{"formula": "Sr4Ni2Pt6Si3Ge5", "sg": "Fmm2", "xc": "vdW-DF3-opt2", "remark": "doubtful: it includes the strain energy of another functional's geometry", "ΔE_mix vs. P-4m2 Sr2NiPt3Si4 and P-4m2 Sr2NiPt3Ge4 [meV per atom]": 1.446}